H2O on Ru(0001) + 1.9 chd/nm² precoverage, 1.59 nm² cell, chd: 1,3-cyclohexadiene by RPBE//rev-vdW-DF2 (remark: the same calculation in rev-vdW-DF2 missed its lab check on clean surfaces; the clean surface's cell may differ in width) -> change in adsorption energy relative to the clean surface (positive = weaker binding) 0.16 eV